First-principles data

DFT-r2SCAN run on amorphous InGaZnO4 (cooled at 3 K/ps), O atom (bonded to 1 In, 1 Ga and 1 Zn; 3.12 Å from the defect) at an O vacancy (charge +2; the missing O was bonded to 3 Ga; nearest metals Ga at 1.7 Å, Ga at 2.1 Å, Ga at 2.7 Å, Ga at 2.7 Å and In at 3.3 Å) (remark: not checked against measurements; a learned potential made the glass; includes a lasting rearrangement of the glass; without the cell's charged background, about 0.2 eV higher per unit of positive charge; with the core hole its sign may differ) finished: initial-state O 1s binding-energy shift (relative to its element's mean in the defect-free film) = 0.01 eV, initial-state O 1s binding-energy shift (relative to the same atom without the defect) = -0.17 eV